First-principles data

rev-vdW-DF2 run on Ag4YMg8 [C2/m] finished: DOS within ~0.4 eV of E_F = 0.503 states/eV per atom
r²SCAN+SOC run on MnP-type PdSi [Pnma], (110) surface, 5.8 Å film finished: DOS within ~0.2 eV of E_F = 0.413 states/eV per atom
HSE06 run on PtIr2(100) surface [I4/mmm], 6.8 Å thick film finished: DOS within ~0.2 eV of E_F = 0.908 states/eV per atom
PBEsol run on Al6Ni3PtCo2(100) surface [P2/m], 18.3 Å thick film finished: E_surf = 1.93 J m-2
HISS+SOC run on Bi2Ba2S5 [C2/m] finished: directionally averaged hole effective mass (harmonic mean) = 0.304 m_0
r2SCAN run on Al3IrTi [Pm-3m] finished: a-axis lattice constant = 6.128 Å
PBEsol run on FeZr5Sb3 [P6_3/mcm], Mn_Fe center, substitution level 1/4 finished: DOS within ~0.4 eV of E_F = 0.731 states/eV per atom, spin polarization near the Fermi level = -3.65 %, total spin moment m_s of the cell = 4.383 Bohr magnetons, max. atomic spin moment m_s = 1.378 Bohr magnetons
SevenNet-0 (machine-learned potential) run on Mg2SrP2O8 [P-3] finished: polycrystalline shear modulus in the Voigt-Reuss-Hill approximation = 27.13 GPa, Young's modulus (Voigt–Reuss–Hill average) = 72.43 GPa, elastic modulus C11 = 115.1 GPa, elastic modulus C12 = 54.55 GPa, elastic modulus C13 = 52.86 GPa, elastic modulus C33 = 107.0 GPa
HSE06+D3 run on VSe2 [R3m], sheet, 1 layer finished: ionisation energy = 6.17 eV
LDA run on VNb5(110) surface [C2/m], 12.2 Å thick film finished: DOS within ~0.2 eV of E_F = 1.317 states/eV per atom
r2SCAN run on Al5Mn(10-10) surface [P6_322], 4.1 Å thick film (remark: doubtful: it includes the strain energy of another functional's geometry) finished: E_surf = 1.29 J m-2
HSE06 run on InPd4Y5(101) surface [P4/mmm], 10.3 Å thick film finished: calculated band gap = 0.00 eV